First-principles data

| Crystal | Space group | Theory | Remark | Theoretical band gap E$_{g}$ [eV] |
|---|---|---|---|---|
| monoclinic Hg$_{2}$Pb$_{3}$Se$_{3}$Te$_{2}$ | Cm | HISS+SOC | doubtful: it relaxed to a cell whose proportions differ from the given one's by over 8% | 0.92 |
| rhombohedral ThSrCl$_{6}$ | R$\bar{3}$ | HSE06 | - | 6.57 |